DFT results

| Crystal | Space group | System | Method | Average volume per atom [Å^3/atom] |
|---|---|---|---|---|
| trigonal AuNiPdSn | P3m1 | - | MACE-MPA-0 (machine-learned potential) | 19.0 |
| CuAl3As2Te2 | P-4m2 | - | PBEsol | 24.8 |
| monoclinic BiSbSe3 | P2/m | - | PET-MAD-S 1.6+D3(BJ) (machine-learned potential) | 27.9 |
| rhombohedral AlGeS | R-3m | - | rev-vdW-DF2 | 22.4 |
| trigonal CNSi2Zr4 | P-3m1 | - | PBEsol | 15.4 |
| rhombohedral Pt4Ru | R-3m | - | r2SCAN+rVV10 | 14.8 |
| GaAlB2N4 | R3m | - | LAK | 8.5 |
| trigonal InPt2Te3 | P-3m1 | - | PBEsol | 23.6 |
| monoclinic Cd2Hg3STe4 | Cm | ε_[010] = -1.6%, uniaxial | N12 | 32.8 |
| CdZn3S3Se | Pmm2 | - | SevenNet-l3i5+D3(BJ) (machine-learned potential) | 21.6 |
| monoclinic BaCd2Cs2Se4 | C2/m | ε_[100] = +1.2%, uniaxial | PBEsol | 34.4 |
| Ca2ScNbO6 | R-3 | - | r2SCAN | 12.4 |